* La2CdRhO6 in P21/c: hybrid DFT (HSE06) calculated band gap 1.47 eV
* Mn3O2F4 in C2: hybrid DFT (HSE06) calculated band gap 0.96 eV
* Ta4RhSi in P4/mcc: DFT (r2SCAN) absorption of a small sphere in water (400 to 700 nm) 11 μm²/μm³, absorption of a small sphere in water (700 to 1350 nm) 4.3 μm²/μm³
* CHLiO2 in C2/c: r²SCAN+rVV10 gap slope with pressure -97.0 meV/GPa, calculated gap slope with log volume 1.67 eV, calculated least direct gap slope with log volume 1.27 eV, hydrostatic bulk modulus 17.2 GPa
* Ta5NiRu6 in Immm: DFT (r2SCAN) electrons per atom (filled shells, Ta 5d) 3.7, band centre from the Fermi level (filled shells, Ta 5d) -3.72 eV, electrons per atom (filled shells, Ni 3d) 8.8, band centre from the Fermi level (filled shells, Ni 3d) -1.63 eV, electrons per atom (filled shells, Ru 4d) 7.3, band centre from the Fermi level (filled shells, Ru 4d) -3.44 eV
* CsPd2S3 in R-3m: r²SCAN+rVV10 distance to the next valence band 0.00 eV
* HfRu3Ga2 in P-3m1: DFT (r2SCAN) electrons per atom (filled shells, Hf 5d) 2.8, band centre from the Fermi level (filled shells, Hf 5d) -2.93 eV, electrons per atom (filled shells, Ru 4d) 7.4, band centre from the Fermi level (filled shells, Ru 4d) -2.14 eV, electrons per atom (filled shells, Ga 4s) 1.0, band centre from the Fermi level (filled shells, Ga 4s) -7.29 eV
* cubic lanthanum trihydride: DFT (r2SCAN) mean electron effective mass 0.66 m_e
* Fr2IBr in R-3m: r²SCAN+rVV10 shifted to the HSE06 gap onset of direct absorption at 1 per μm 4.64 eV, calculated onset above band gap 0.04 eV, onset of direct absorption at 10 per μm 5.49 eV, direct absorption at 589 nm 0.00 per μm, efficiency of an ideal solar cell 0.5 μm thick by direct absorption 0.0 %
* MnNi2ZnN in P4/mmm: DFT (r2SCAN) mean Bader basin volume (Mn) 10.4 Å³, mean Bader basin volume (Ni) 11.3 Å³, mean Bader basin volume (Zn) 13.6 Å³, mean Bader basin volume (N) 8.2 Å³
* Sc3ZnAl in Cmcm: DFT (r2SCAN) plasma frequency 2.81 eV, rms Fermi velocity 3.17 ×10⁵ m/s, resistivity times mean free path 22.1 ×10⁻¹⁶ Ω m², lowest plasma frequency 2.17 eV, highest plasma frequency 3.09 eV, resistivity times mean free path along best axis 18.5 ×10⁻¹⁶ Ω m²
* C7H6Cl2N2S in P-1: r²SCAN+rVV10 elastic constant (C24) 0.1 GPa, elastic constant (C25) -3.0 GPa, elastic constant (C26) 0.0 GPa, elastic constant (C34) 2.5 GPa, elastic constant (C35) -11.4 GPa, elastic constant (C36) -0.2 GPa
* C8H2Cl2N2O2 in Pnma: r²SCAN+rVV10 mean electron effective mass 2.50 m_e
* holmium manganite in Pnma: r²SCAN+U elastic constant (C11) 247 GPa, elastic constant (C12) 159 GPa, elastic constant (C13) 112 GPa, elastic constant (C22) 297 GPa, elastic constant (C23) 129 GPa, elastic constant (C33) 280 GPa
* Cs3GaTe3 in C2/m: r²SCAN+rVV10 energy above hull 15 meV/atom, cohesive energy 2.93 eV/atom, density 4.39 g/cm³, formation energy with spin-orbit coupling -1.087 eV/atom
* Sr4Bi4Mn2Nb4O23 in C2/m: r²SCAN+U volume 13.4 Å³/atom